Calculated properties

YSc(BO3)2 (space group R-3), holes by HSE06 with spin–orbit coupling => maximum power factor divided by relaxation time at 300 K 25 ×10¹⁰ W/(m K² s), maximum power factor divided by relaxation time at 600 K 40 ×10¹⁰ W/(m K² s), maximum power factor divided by relaxation time at 900 K 44 ×10¹⁰ W/(m K² s)